Computed values

r²SCAN molecular dynamics predicts that the recoil ejection of SiF3 from the surface of H-passivated Si(110) (initially one H per top-layer Si) with HF added at a coverage of 2.4 nm⁻² (one run with SiF₃ recoiling as a unit at an initial 5.433 eV along the outward normal, bound to the surface by 1 Si–Si bond, its Si starting 0.95 Å below the uppermost atom, 1.25 nm² supercell at 0 K) has a maximum substrate atom displacement at the moment of SiF₃ escape of 1.47 Å.
r²SCAN+rVV10//rev-vdW-DF2 predicts that H₂* → 2 H* over amidinate-covered Ir(111) at a Me-amd density of 2.5 nm⁻² (1.61 nm² cell, Me-amd: N,N'-dimethylacetamidinate) (remark: the same calculation in rev-vdW-DF2 missed its lab check on clean surfaces' barriers; the saddle is mainly another motion than the bond's breaking) has an Ea from the adsorbed reactant of 0.20 eV, a reverse activation barrier from the separately adsorbed products of 1.33 eV and a transition-state level on the energy profile, with the gas-phase reactant as zero of 0.10 eV.
r²SCAN ΔSCF gives Zn incorporated on the In sublattice paired with Zr incorporated on the In sublattice (Zn_In–Zr_In) in bixbyite indium oxide (charge 0, on the In site with 6 O at 2.18 Å and the In site with 6 O at 2.13 to 2.23 Å, atom: Zr with 6 O at 2.04 to 2.21 Å, part of the defect) (remark: such values missed their lab check, which had only other elements) a Zr 3d binding energy minus that of zirconium substituting for indium in charge state +1 of -0.47 eV, an initial-state component of the Zr 3d XPS chemical shift, referenced to zirconium substituting for indium in the +1 charge state of -0.46 eV and a final-state component of the Zr 3d CLS (vs. Zr_In with q = +1) of -0.01 eV.
RPBE//r²SCAN+rVV10 gives the ligand transfer F* + SiHCl(CH3)2 → Cl* + SiHF(CH3)2, which hands Cl to a top Si atom (originally bonded to 3 N and 1 F) on β-Si₃N₄(0001) surface terminated with 6.0 F and 6.0 NH per nm² (1.50 nm^2 surface supercell) (remark: r2SCAN+rVV10 missed its lab check on barriers) an activation energy Ea, referenced to the adsorbed state of 2.61 eV, a TS energy relative to separated reactants of 2.93 eV, a reverse barrier from the adsorbed products of 2.34 eV and an overall activation energy with desorption included, taken as the largest climb from any state to a later one of 2.93 eV.